Simulation summary

We ran GGA-PBEsol on Sc2O2Se (P-3m1) (-3% uniaxial strain along [0001]) and found that its elastic strain energy is 7.885 meV/atom and its uniaxial normal stress (compression negative) is -5.855 GPa.
We ran GGA-PBEsol on BeZn$_{3}$Te$_{4}$ (P$\bar{4}$m2, no. 115) (+2.4% biaxial strain parallel to (100), zero out-of-plane strain) and found that its elastic strain energy is 11.36 meV/atom and its average in-plane stress (tensile positive) is 2.728 GPa.
We ran PET-MAD-S 1.6 (machine-learned potential) on chalcopyrite ZnSnN$_{2}$ (I$\bar{4}$2d, no. 122) (uniaxial strain ∥ [001]: +1%) and found that its elastic strain energy is 0.454 meV/atom and its uniaxial normal stress (compression negative) is 1.107 GPa.
We ran r²SCAN on zinc-blende CdTe (F$\bar{4}$3m, no. 216) ((111) in-plane biaxial strain of +1%) and found that its elastic strain energy is 1.354 meV/atom and its average in-plane stress (tensile positive) is 0.710 GPa.